Simulation summary

At the HISS level, a Ge vacancy near the interface of SiO2 on Si0.5Ge0.5(001) strained to Si (9.1 Å into the Si0.5Ge0.5 from interface 2, at a site bonded to 2 Ge + 2 Si) (remark: one site in one model; one charge is only metastable; the same calculation in HSE06 missed its lab check) shows a defect transition level (+1/0) above EV of Si0.5Ge0.5 of -0.08 eV and a defect transition level (-3/-4) above EV of Si0.5Ge0.5 of 1.64 eV.